* K on AlSb(110): r2SCAN with HSE06 band edges (remark: this method failed a lab check: a barrier's change between two contacts on one III–V crystal; this method failed a lab check: a barrier's change between two nitrides or other such compounds on Si or Ge) n-type Schottky barrier 0.71 eV, p-type Schottky barrier 0.86 eV
* P4/nmm LaSF(001)/Fd$\bar{3}$m Ge(100) junction: r2SCAN+rVV10 work per unit area to separate the interface into two free surfaces 0.93 J m⁻², shortest nearest-neighbour distance across the interface 2.47 Å, potential step due to the interface dipole -0.28 eV
* I4$_1$/amd HfSiO$_4$(101)/P4$_2$/nmc ZrO$_2$(100) junction: r2SCAN+rVV10 work per unit area to separate the interface into two free surfaces 2.35 J m⁻², shortest nearest-neighbour distance across the interface 2.03 Å, potential step due to the interface dipole 0.41 eV
* diamond(100)/YSb interface: DFT (r2SCAN) interface energy E$_{int}$ 4.88 J m⁻²
* Fm$\bar{3}$m YH$_2$(110)/F$\bar{4}$3m CdS(110) junction: r2SCAN+rVV10 shortest nearest-neighbour distance across the interface 2.63 Å, potential step due to the interface dipole -2.87 eV
* amorphous SiO2/largely crystalline HfO2 with an oxide layer of 50% Ba and 50% Te: r2SCAN with HSE06's opening (remark: a learned potential made the glass) calculated slab bandgap 4.221 eV
* R$\bar{3}$c Al$_2$O$_3$(01$\bar{1}$2)/Fm$\bar{3}$m NbN(100) junction: r2SCAN+rVV10 (remark: this method missed its lab check) cross-plane DC dielectric constant of the film 9.90
* Si(111)/Y$_3$Si$_5$ interface, with interfacial S: r2SCAN with HSE06 band edges (remark: this method failed its lab check) n-type Schottky barrier 0.27 eV, p-type Schottky barrier 0.85 eV
* I-42d CuGaTe2(110) on F-43m InAs(110): hybrid DFT (HSE06) (remark: this method missed its lab check) CBO (CuGaTe$_2$ − InAs) 1.23 eV
* Fd$\bar{3}$m LiZn(111)/P2$_1$/c Bi$_2$O$_3$(010) junction: r2SCAN+rVV10 (remark: this method failed a lab check: work of separation) work per unit area to separate the interface into two free surfaces 1.66 J m⁻²
* P4$_2$/mnm TaO$_2$(100)/Ia$\bar{3}$ Lu$_2$O$_3$(110) junction: r2SCAN+rVV10 shortest nearest-neighbour distance across the interface 1.88 Å, potential step due to the interface dipole 2.42 eV
* ZnCdSe (Zn content 62.5%)/CdS grown on InP(001): HSE06 with spin–orbit coupling CBO (CdS − Zn$_{0.625}$Cd$_{0.375}$Se) -0.298 eV, VBO (Zn$_{0.625}$Cd$_{0.375}$Se − CdS) 0.594 eV, calculated band gap E$_g$ of Zn$_{0.625}$Cd$_{0.375}$Se 1.795 eV, calculated band gap E$_g$ of CdS 2.092 eV
* Fm-3m HfO2(110) on R-3m SrZrN2(10-14): r2SCAN+rVV10 with HSE06 band edges VBO (HfO$_2$ − SrZrN$_2$) -1.84 eV, CBO (HfO$_2$ − SrZrN$_2$) 2.45 eV
* Cmc2$_1$ Ag$_2$GeS$_3$(100) on R$\bar{3}$m Cs$_2$O(0001): r2SCAN+rVV10 with HSE06 band edges VBO (Ag$_2$GeS$_3$ − Cs$_2$O) -1.20 eV, CBO (Ag$_2$GeS$_3$ − Cs$_2$O) -1.84 eV
* F$\bar{4}$3m AlAs(110) on Pmc2$_1$ AlInN$_2$(100) [wurtzite (11-20)]: r2SCAN+rVV10 with HSE06 band edges VBO (AlAs − AlInN$_2$) 0.69 eV, CBO (AlAs − AlInN$_2$) 0.15 eV
* TiCu2Al on GaN(000-1): r2SCAN with HSE06 band edges (remark: this method failed its lab check) n-type Schottky barrier 1.15 eV, p-type Schottky barrier 2.00 eV
* Pm-3n Nb3Te(110) on F-43m AlP(110): r2SCAN+rVV10 shortest nearest-neighbour distance across the interface 2.46 Å, potential step due to the interface dipole -1.13 eV
* polar orthorhombic hafnia-type HfO$_2$(100) covered by Pt(111): r2SCAN+rVV10 with HSE06 band edges n-type Schottky barrier 2.53 eV [expt.: Pt on HfO2: Schottky barrier for electrons 3.3 eV (film, from band gap minus valence band offset, XPS)]
* Cmcm ZrSi(010) on Amm2 BaTiO3(100): r2SCAN+rVV10 shortest nearest-neighbour distance across the interface 1.79 Å, potential step due to the interface dipole 0.22 eV
* 4H-SiC(0001)/LaZn$_4$ interface: r2SCAN with HSE06 band edges (remark: this method failed its lab check) n-type Schottky barrier 1.19 eV, p-type Schottky barrier 1.94 eV
* a-Si$_{0.6}$Ti$_{0.4}$O$_{1.71}$N$_{0.19}$/4H-SiC interface: r2SCAN with hybrid band edges (remark: a learned potential made the glass) hole tunneling barrier 2.12 eV
* ZrMo2 on c-BN(001): DFT (r2SCAN) interface energy E$_{int}$ 3.23 J m⁻²
* β-Al1.25In0.25Ga0.5O3/β-(In0.125Ga0.875)2O3 grown on β-(In0.125Ga0.875)2O3(010): a dielectric-dependent hybrid with spin–orbit coupling CBO (β-(In0.125Ga0.875)2O3 − β-Al1.25In0.25Ga0.5O3) -0.925 eV, calculated band gap E$_g$ of β-Al$_{1.25}$In$_{0.25}$Ga$_{0.5}$O$_3$ 5.761 eV, calculated band gap E$_g$ of β-(In0.125Ga0.875)2O3 4.747 eV
* Pm$\bar{3}$m YPd$_3$(111)/Pm$\bar{3}$m YZn(111) junction: r2SCAN+rVV10 work per unit area to separate the interface into two free surfaces 2.78 J m⁻², shortest nearest-neighbour distance across the interface 2.54 Å, CPD 0.36 eV
* P6/mmm TaB$_2$(10$\bar{1}$1)/P4$_2$/mnm TiO$_2$(100) junction: r2SCAN+rVV10 shortest nearest-neighbour distance across the interface 1.47 Å, potential step due to the interface dipole -0.93 eV
* Mo3V on amorphous HfO2: DFT (r2SCAN) (remark: a learned potential made the glass) work function of the metal surface exposed by separating the interface 3.965 eV, unrelaxed interfacial separation energy per unit area 2.740 J m⁻²
* Bi(0001) on Si-ended W5Si3(110) (W5Si3 structure): r2SCAN+rVV10 reversible work per unit area to separate the interface into two free surfaces 0.89 J m⁻², Young's contact angle 0 deg, separation between the metal and substrate slabs 1.92 Å
* AlP(001)/RhGe interface: DFT (r2SCAN) interface energy E$_{int}$ 1.13 J m⁻²
* P6$_3$/mcm Nb$_5$N$_6$(0001)/P$\bar{3}$m1 Mg$_3$Sb$_2$(0001) junction: r2SCAN+rVV10 shortest nearest-neighbour distance across the interface 2.07 Å, potential step due to the interface dipole 0.42 eV
* P$\bar{3}$m1 Sb$_2$Te(0001)/Fm$\bar{3}$m Rb$_2$TeCl$_6$(111) junction: r2SCAN+rVV10 (remark: this method failed a lab check: work of separation) work per unit area to separate the interface into two free surfaces 0.22 J m⁻²
* N-terminated diamond(110)/Ta$_5$Si$_3$ interface: r2SCAN with HSE06 band edges (remark: this method failed its lab check) n-type Schottky barrier 2.66 eV, p-type Schottky barrier 2.63 eV
* a-Al$_{0.6}$Si$_{0.4}$O$_{1.7}$/MoTe$_2$ monolayer interface: DFT (r2SCAN) (remark: a learned potential made the glass; this method failed its lab check) dielectric film density 2.423 g/cm^3, electronic contribution to the insulator's dielectric constant 2.313